Zr(OiPr)4 adsorbed on hydroxylated α-Al2O3(0001), with 15.3 bridging OH per nm² (coverage 0.73 per nm², intact) was studied in ωB97M-V//r2SCAN+rVV10 (remark: not checked against measurements; counts from the monomer, though the vapour can be largely dimers), where its energy of adsorption, negative when adsorption is favorable equals -2.20 eV.
Within HSE06-D3//r2SCAN+rVV10, WF6 adsorbed on α-quartz SiO2(0001) with 9.7 geminal silanols per nm² (coverage 0.70 per nm², intact) (remark: the same calculation in r2SCAN+rVV10 missed its lab check) is found to have an energy of adsorption, negative when adsorption is favorable of -0.33 eV.
H$_2$S adsorption on NH$_2$- and H-covered Si(100)-2×1, one NH$_2$ and one H per dimer, all NH$_2$ on the same side of the row (molecular adsorption, coverage 0.85 nm⁻²) was studied in ωB97M-V//r2SCAN+rVV10 (remark: not checked against measurements), where its energy of adsorption, negative when adsorption is favorable equals -0.29 eV.
WF$_6$/m-HfO$_2$(001) (clean surface) (molecular adsorption, coverage 0.95 nm⁻²) was studied in RPBE-D3//r2SCAN+rVV10 (remark: not checked against measurements; the surface is metastable, as it has a lower form; at best metastable, as a reacted form is lower in r2SCAN+rVV10; a bond of the surface opens), where its energy of adsorption, negative when adsorption is favorable equals -2.17 eV.
HexSH adsorbed on TiN(111), with a full layer of O in the places of the next N, and H on one O in three (molecular adsorption, coverage 0.62 nm⁻²) was studied in r2SCAN+rVV10 (remark: not checked against measurements; an idealized termination), where its energy of adsorption, negative when adsorption is favorable equals -1.00 eV.
NH$_3$* on Mo(110) was studied in r2SCAN+rVV10//rev-vdW-DF2 (remark: the same calculation in rev-vdW-DF2 missed its lab check), where its E$_{ad}$ (negative = bound) equals -1.21 eV.
Within optB88-vdW//rev-vdW-DF2, H2O adsorbed on Ru(0001) precovered with 7.9 O per nm² (1.02 nm² cell) (remark: the same calculation in rev-vdW-DF2 missed its lab check on clean surfaces) is found to have an E$_{ad}$ (negative = bound) of -0.77 eV and a coverage-induced change in adsorption energy from the clean surface (positive if weaker) of -0.16 eV.
Within rev-vdW-DF2//r2SCAN+rVV10, H2O2 adsorbed on bare Si0.5Ge0.5(100), with buckled dimers (p(2×2)) (coverage 0.82 per nm², intact) (remark: the same calculation in r2SCAN+rVV10 missed its lab check; one random arrangement of the alloy; at best metastable, as a reacted form is lower in r2SCAN+rVV10) is found to have an energy of adsorption, negative when adsorption is favorable of -0.81 eV.
adsorbed acetic acid on the bare (110) surface of tungsten (molecular adsorption, coverage 0.88 nm⁻²) was studied in rev-vdW-DF2 (remark: the same calculation in r2SCAN+rVV10 missed its lab check; at best metastable, as a reacted form is lower in r2SCAN+rVV10), where its energy of adsorption, negative when adsorption is favorable equals -1.84 eV.